Calculated properties

Crystal; Space group; Case; Theory; Theoretical electronic band gap [eV]; measured
rutile SnO2; -; (001)-plane biaxial strain: +3%; HSE06@PBE; 2.5; unstrained SnO2 (tetragonal, P42/mnm): band gap = 3.6 eV
hexagonal Li3P; P63/mmc; -; DFT (PBEsol); 0.6; -
defect chalcopyrite CdGa2S4; -; -; HSE03; 3.2; band gap = 3.44 eV (single crystal, photoelectric measurements)
BeTaSi; P63/mmc; using the BeHfSi cell parameters; TPSS; 0.0; -